Simulation summary

MS0 run on Sr3CaRh4Sn4 (space group I4mm) (remark: doubtful: it includes the strain energy of another functional's geometry) finished: energy of mixing from SrRhSn and CaRhSn in the P4/nmm structure = 1.592 meV/atom
AM05 run on SrCaRh2Sn2 (space group Imma) (remark: doubtful: it includes the strain energy of another functional's geometry) finished: energy of mixing from SrRhSn and CaRhSn in the P4/nmm structure = 6.233 meV/atom